DFT results

Compound  Case  Theory  Remark  Result
a-Al2O3 slab with 7.2 surface OH per nm²  reaction OH* + triazole → C2H2N3* + H2O (triazole = 1,2,4-triazole), 1.11 nm² cell, gas at 10 Pa  transition-state theory on HSE06-D3(BJ)//r2SCAN+rVV10  r2SCAN+rVV10 missed its lab check on sticking probabilities; a lower path may exist; includes a surface proton's move; one patch of a glass that a learned potential made; other bonds change too; the slab has a lower form  Arrhenius activation energy of the reaction from the adsorbed state (250 °C) 1.07 eV; log10 of the rate constant of the reaction from the adsorbed state in s⁻¹ (250 °C) 1.8
bare W(110) surface  reaction benzaldehyde → C7H5O* + H* (by C-H scission), 1.13 nm² cell, gas at 10 Pa  transition-state theory on optB88-vdW//r2SCAN+rVV10  r2SCAN+rVV10 missed its lab check on sticking probabilities; a lower path may exist  Arrhenius activation energy of the reaction from the adsorbed state (250 °C) 0.54 eV; log10 of the rate constant of the reaction from the adsorbed state in s⁻¹ (250 °C) 8.1; log10 of the reverse rate constant in s⁻¹ (250 °C) 4.0; log10 of the reaction probability per collision (250 °C) 0.0